First-principles data

r2SCAN on HSE06 geometries predicts that Mg on Hf's site next to Nb on Hf's site in monoclinic HfO2 (P21/c) (charge -2, spin 1/2, about C1 symmetry, nucleus: Nb with 7 O at 1.92 to 2.31 Å, part of the defect and with the most spin) (remark: transition-metal guests' couplings missed their lab check; much of the isotropic part may be the PAW potential's error; the PAW potential put a test molecule's isotropic part far off; the orbital term is left out, and may be large; in a test radical the isotropic part was over 25% off the all-electron value) has an isotropic HFCC of niobium-93 of -271 MHz.
DD-PBE0 on HSE06 geometries predicts that Nb at a substitutional site (Nb<sub>C</sub>) in diamond (C) (charge -1, spin 1, about Td symmetry, nucleus: Nb with 12 C at 1.90 to 2.59 Å, part of the defect and with the most spin) (remark: transition-metal guests' couplings missed their lab check; much of the isotropic part may be the PAW potential's error; the PAW potential put a test molecule's isotropic part far off; the orbital term is left out, and may be large) has an isotropic HFCC of niobium-93 of -85.6 MHz.